[r²SCAN shifted to the HSE06 gap] Tl2CdSnO6 (R3): calculated absorption threshold measured from the band-gap energy = 0.48 eV, direct absorption edge (α = 10 μm⁻¹) = 2.54 eV, direct contribution to the absorption coefficient at 589 nm = 4.5 per μm, ideal solar cell efficiency for a 0.5 μm thick absorber with direct absorption only = 22.1 %
[r2SCAN] Ni1 Pt8 Y3 (Cm): first-neighbor distance r(Pt–Pt) = 2.65 Å, closest Ni–Pt contact distance = 2.75 Å, closest Y–Ni contact distance = 2.82 Å, closest Y–Pt contact distance = 2.88 Å
[r²SCAN shifted to the HSE06 gap] Be1 La3 Lu1 S7 (P6_3): refractive index perpendicular to the c axis at 589 nm = 2.63, refractive index for 589 nm light polarised parallel to the c-axis = 2.65
[r2SCAN] Eu1 O8 Rb1 Se2 (C2/m): shear modulus = 11.1 GPa, Young's modulus (Y) = 27.7 GPa, Poisson's ratio = 0.24, theoretical density = 3.89 g/cc, K = 13.6 GPa, universal anisotropy index A^U = 1.8
[r2SCAN] Al1 Mn1 Ni2 (P4/mmm): reflectance at 450 nm = 44 %, reflectance at 550 nm = 47 %, reflectance at 633 nm = 53 %, reflectance at 650 nm = 54 %
[r2SCAN] Ca1 Ge1 Nb1 (P4/nmm): partial DOS of Ca 3d states at EF per eV and Ca atom = 0.20, partial DOS of Nb 4d states at EF per eV and Nb atom = 0.86, partial DOS of Ge 4s states at EF per eV and Ge atom = 0.012, partial DOS of Ge 4p states at EF per eV and Ge atom = 0.44
[r²SCAN+rVV10] Br1 Ca4 P1 Se2 (P2/m): hole effective mass along [010] = 0.26 m0, hole mass 4° off [101] = 1.6 m0, hole mass 4° off [10−1] = 2.7 m0
[r²SCAN+rVV10] ordered Ba0.75Sr0.25S (P4/mmm): bulk modulus B0 = 48 GPa
[r2SCAN] YbPd2Sn (Fm-3m): closest Pd–Sn contact distance = 2.91 Å, closest Yb–Pd contact distance = 2.91 Å
[r2SCAN] Ru2 Ta1 Ti1 (P4/mmm): atomic volume = 15.0 A^3/atom
[r2SCAN] Al2(HPO3)3 (P63/m): bulk modulus B0 = 38 GPa
[r2SCAN] Au1 Ba1 Sn3 (I4mm): bare conduction-electron plasma energy Ep = 4.50 eV, unscreened plasma energy (minimum over polarisation directions) = 2.16 eV, lowest plasmon energy = 11.06 eV, solar-weighted absorptance of an optically thick sample = 39 %, T_lum (film thickness 10 nm) = 21 %, hyperbolic bandwidth = 0.00 eV